Calculated properties

According to SevenNet-0+D3(BJ) (machine-learned potential), BaAs$_2$O$_6$ (#15) (-1.5% uniaxial strain along [001]) has an E(ε) − E(0) of 1.150 meV atom⁻¹ and a σ (uniaxial, tension positive) of -1.746 GPa.
According to DFT-LDA, BeCu$_2$GeS$_4$ (#82) (remark: doubtful: it includes the strain energy of another functional's geometry) has a formation energy from the elements of -0.62 eV atom⁻¹.